Simulation summary

[r2SCAN] (010)-oriented Zn3Pt2MgLa2 surface (Cm, No. 8), top layer Zn3Pt2MgLa2, then Zn3Pt2MgLa2: surface energy per unit area = 1.2 J m⁻²
[r2SCAN with HSE06 band edges] AlGa3N4 (Pm, No. 6), nitrogen on the aluminum site (N_Al): 300 K emission peak width (FWHM) for capture of a VBM hole by the 0 charge state = 0.47 eV
[HSE06] B4 ZnO, tin–vacancy complex (Sn_Zn–V_Zn): (2+/1+) CTL above the VBM = 0.06 eV, (2+/1+) CTL below the CBM = 2.47 eV, (1+/0) CTL above the VBM = 0.47 eV, (1+/0) CTL below the CBM = 2.06 eV
[r2SCAN with HSE06 band edges] Ba2Mg(BO3)2 (R-3m), Mg on Ba's site: zero-phonon line for hole capture in charge state -1 = 4.72 eV, Franck–Condon relaxation energy on hole trapping by the -1 charge state = 1.34 eV, mean phonon energy ħω for hole capture at q = -1 = 49 meV, S (Huang–Rhys, lower bound) for h⁺ capture at q = -1 = 27.6, classical activation barrier to radiationless hole capture at a centre of charge -1 = 2.13 eV, luminescence band maximum for radiative capture of a hole by the defect with charge -1 = 3.38 eV
[r2SCAN+rVV10] (100)-oriented ZnBa2AsN surface (P2_1/m, No. 11), top layer BaN, then Ba: surface energy per unit area = 0.6 J m⁻²
[HSE06] C-type Sc2O3, nitrogen–vacancy complex (N_O–V_Sc) (remark: the host may rearrange around v_Sc(+2); a lower state of v_Sc(+2) may be missing): complex binding energy (energy released on pairing) for Fermi level at the host's own trapped hole's level = 3.81 eV
[r2SCAN+rVV10] Pr3CBr5 (P-1), neutral C vacancy, C-rich: formation energy = 2.0 eV
[HSE06] CdCa9O10 (C2/m, No. 12), hydrogen at an interstitial site (H_i): (1+/1-) CTL above the VBM = 3.76 eV, (1+/1-) CTL below the CBM = 1.33 eV